Simulation summary

compound, symmetry, functional, result
rhombohedral CoCuSi4, R-3m, MACE-MPA-0 (machine-learned potential), C44 25.66 GPa
Na2BaMgN2O8, P-3, GGA-PBE, C44 41.17 GPa; Γ-point frequency of the computational cell's topmost phonon branch 1038 1/cm; Hill-averaged Poisson ratio 0.261; longitudinal sound velocity vl (polycrystalline) 5.735 km/s; polycrystalline transverse sound velocity 3.263 km/s; Debye temperature ΘD from the average sound velocity 474.9 K